Simulation summary

| crystal | space group | system | method | mean P–O distance (defect P to 2 O neighbours) [Å] | net spin magnetic moment [μB] |
|---|---|---|---|---|---|
| α-quartz SiO2 | P3_221 | vacancy–P defect pair (V_O–P_Si), charge -1, C1 symmetry | r²SCAN | 1.668 | 0 |